{"compound": "corundum-type In2O3", "space_group": "R-3c", "system": "-2.4% biaxial strain in the (0001) plane", "method": "GGA-PBEsol", "lattice parameter along the a axis [Å]": 5.386, "lattice parameter c [Å]": 14.94, "mass per unit volume [g/cm^3]": 7.369, "mean nearest-neighbour distance [Å]": 2.112, "minimum first-shell distance around O [Å]": 2.112, "distance from oxygen to the furthest atom in its first coordination sphere [Å]": 2.242, "expt.": "unstrained In2O3 (corundum type, R-3c): a = 5.49, c = 14.52 Å; unstrained In2O3 (rhombohedral, R-3c): density 7.31 g/cm³ (calculated from the unit cell)"}
{"compound": "ZnZrH6", "space_group": "R-3m", "system": "at 5 GPa", "method": "GGA-PBEsol", "lattice parameter along the a axis [Å]": 3.301, "lattice parameter c [Å]": 16.23, "mass per unit volume [g/cm^3]": 5.292, "mean nearest-neighbour distance [Å]": 1.859, "minimum first-shell distance around Zn [Å]": 1.715, "distance from zinc to the furthest atom in its first coordination sphere [Å]": 1.715}
{"compound": "8H-silicon carbide", "space_group": "P6₃mc, #186", "method": "GGA-PBE", "lattice parameter along the a axis [Å]": 3.095, "lattice parameter c [Å]": 20.24, "mass per unit volume [g/cm^3]": 3.171, "mean nearest-neighbour distance [Å]": 1.895, "minimum first-shell distance around C [Å]": 1.894, "distance from carbon to the furthest atom in its first coordination sphere [Å]": 1.903, "expt.": "a = 3.079, c = 20.147 Å (8H); SiC (hexagonal or cubic): density 3.217 g/cm³"}
{"compound": "rhombohedral perovskite praseodymium aluminate", "method": "GGA-PBEsol", "lattice parameter along the a axis [Å]": 5.316, "lattice parameter c [Å]": 12.84, "mass per unit volume [g/cm^3]": 6.846, "mean nearest-neighbour distance [Å]": 1.992, "expt.": "a = 5.334, c = 12.97 Å (rhombohedral, hexagonal cell)"}
{"compound": "Sn₂Ge₃SiN₈", "space_group": "Cm, #8", "system": "+0.5% biaxial strain in the (001) plane", "method": "GGA-PBEsol", "lattice parameter along the a axis [Å]": 10.35, "cell length b [Å]": 5.972, "lattice parameter c [Å]": 6.002, "mass per unit volume [g/cm^3]": 6.513, "mean nearest-neighbour distance [Å]": 1.952, "minimum first-shell distance around N [Å]": 1.897}
{"compound": "strontium stannate (SrSnO₃)", "space_group": "Imma, #74", "system": "-4.5% biaxial strain in the (001) plane", "method": "GGA-PBEsol", "lattice parameter along the a axis [Å]": 5.460, "cell length b [Å]": 7.693, "lattice parameter c [Å]": 5.952, "mass per unit volume [g/cm^3]": 6.756, "mean nearest-neighbour distance [Å]": 2.110, "minimum first-shell distance around Sr [Å]": 2.457, "expt.": "unstrained SrSnO3 (perovskite, Pnma): density 6.434 g/cm³ (from unit-cell volume)"}
{"compound": "AlScIn₂N₄", "space_group": "R3m, #160", "system": "-1% biaxial strain in the (0001) plane", "method": "GGA-PBEsol", "lattice parameter along the a axis [Å]": 3.132, "lattice parameter c [Å]": 31.08, "mass per unit volume [g/cm^3]": 6.750, "mean nearest-neighbour distance [Å]": 2.198, "minimum first-shell distance around Al [Å]": 2.112, "distance from aluminum to the furthest atom in its first coordination sphere [Å]": 2.131}
{"compound": "NbTaZrN₃", "space_group": "Imm2, #44", "system": "+1% uniaxial strain along [100]", "method": "GGA-PBE", "lattice parameter along the a axis [Å]": 3.174, "cell length b [Å]": 4.470, "lattice parameter c [Å]": 9.531, "mass per unit volume [g/cm^3]": 9.997, "mean nearest-neighbour distance [Å]": 2.215, "minimum first-shell distance around Nb [Å]": 2.235}